DFT results

With r2SCAN, we obtain for the point defect Ca$_{\mathrm{Hf}}$ in HfN (hafnium(III) nitride) (space group #225) a net Bader charge of calcium of 1.32 e, a magnetic moment on the Ca atom of 0 μ_B, a trace of the relaxation volume tensor of 3.4 Å^3 and a minimum Ca-N distance of 2.34 angstrom.
With r2SCAN, we obtain for Ca on Ti's site in RuTi (space group Pm-3m) a net Bader charge of calcium of 1.13 e, a magnetic moment on the Ca atom of 0 μ_B, a trace of the relaxation volume tensor of 7.3 Å^3, a minimum Ca-Ru distance of 2.75 angstrom and a minimum Ca-Ti distance of 3.09 angstrom.
Calculations on vacancy-mediated calcium diffusion in OsAl (space group #221) (on Os's site, paired with a vacancy of Os) with r2SCAN yield a Bader charge on Ca at the saddle point of 1.14 e, a m_Ca at the TS of 0 μ_B, a relaxation volume ΔV$_{rel}$ at the transition state of 14.3 Å^3, a nearest calcium-aluminum distance at the transition state of 2.71 angstrom and a nearest calcium-osmium distance at the transition state of 2.96 angstrom.